{"formula": "Ba6SrPtSn8O24", "sg": "#38", "xc": "r2SCANh", "E_f [eV atom⁻¹]": -2.27}
{"formula": "Ta19C20", "sg": "#87", "xc": "r2SCAN", "E_f [eV atom⁻¹]": -0.61}
{"formula": "Y5GaTe4", "sg": "#87", "xc": "r2SCAN+rVV10", "E_f [eV atom⁻¹]": -1.46}
{"formula": "ZrPdHg", "sg": "#62", "xc": "r2SCAN", "E_f [eV atom⁻¹]": -0.48}
{"formula": "Y6Mg6N4Se7Br2F2", "sg": "#12", "xc": "r2SCAN", "E_f [eV atom⁻¹]": -1.99}
{"formula": "CdSn4Te", "sg": "#164", "xc": "PBEsol", "E_f [eV atom⁻¹]": -0.01}
{"formula": "BaSrCuH5", "sg": "#40", "xc": "r2SCAN+rVV10", "E_f [eV atom⁻¹]": -0.54}
{"formula": "Ag2Ga2SeS3", "sg": "#5", "xc": "r2SCAN", "E_f [eV atom⁻¹]": -0.61}